{"compound": "baddeleyite (zirconium oxide)", "system": "4-fold coordinated O", "method": "HSE06", "d(O–Zr) for the 4th nearest Zr atom [Å]": 2.24, "O–Zr stretching force constant for the 4th nearest Zr atom [eV/Å²]": -0.1, "NN O–O distance r(O–O) [Å]": 2.53, "longitudinal force constant between O and its nearest O neighbour [eV/Å²]": 4.7, "interatomic distance between O and its 2nd nearest O neighbour [Å]": 2.57, "k_stretch(O–O) for the 2nd nearest O [eV/Å²]": 4.2}